Calculated properties

compound & symmetry & system & theory & remark & result \\
\hline
orthorhombic PtSi & Pnma & neutral Si-on-Pt antisite, 32-atom cell & DFT (PBEsol) & - & DOS within ~0.4 eV of E$_{F}$ 0.287 states/eV per atom \\
orthorhombic TiTaGe$_{2}$Si$_{2}$ & F222, orthorhombic & (110) slab, d$_{slab}$ = 8.4 Å & DFT (PBEsol) & - & DOS within ~0.2 eV of E$_{F}$ 0.610 states/eV per atom \\
Pt2AgZn & Pmmm & In substituting for Ag, under +1% of biaxial strain in the (100) plane ({100} on the underlying tetragonal axes), 1 in 8 & DFT (PBEsol) & - & cell length a 2.810 Å; lattice constant b 3.705 Å; c-axis lattice parameter 5.815 Å; average bond length at the dopant site (12 nearest neighbors) 2.822 Å; relative change in volume per atom 0.514 % \\
V$_{2}$CP MAX phase & P6$_{3}$/mmc, hexagonal & (11$\bar{2}$0) slab, d$_{slab}$ = 6.1 Å & WC & doubtful: it includes the strain energy of another functional's geometry & surface energy 2.9 J/m² \\
cubic KSrNbPO$_{6}$ & F$\bar{4}$3m, cubic & neutral interstitial H (H$_{i}$), calculated in a cell of 40 atoms & DFT (PBEsol) & - & DOS within ~0.4 eV of E$_{F}$ 0.315 states/eV per atom \\
orthorhombic MoPtNi & Imm2, orthorhombic & (100) slab, d$_{slab}$ = 5.4 Å & DFT-LDA & - & vacuum work function 4.9 eV \\
Ta2W2C3N & Fmm2 & - & rSCAN & doubtful & DOS within ~0.4 eV of E$_{F}$ 0.325 states/eV per atom \\
orthorhombic BaSrBi & Imm2, orthorhombic & (010) slab, d$_{slab}$ = 10.4 Å & DFT (PBEsol) & - & average nearest-neighbor distance 3.429 Å; vertical distance between the film's topmost and bottommost nuclei 9.327 Å; shortest nearest-neighbor distance 3.250 Å \\